Computed values

compound	symmetry	case	functional	result
orthorhombic ordered Hf0.5Ti0.5SiO4	Cmmm	neutral fluorine in an interstitial position, 24-atom cell	DFT-PBE	total spin moment per cell 1 Bohr magnetons; largest local spin magnetic moment μ_spin 0.322 Bohr magnetons
trigonal Ga6As5N	P31m	-	MACE-MPA-0+D3(BJ) (machine-learned potential)	formation energy per atom -0.3 eV/atom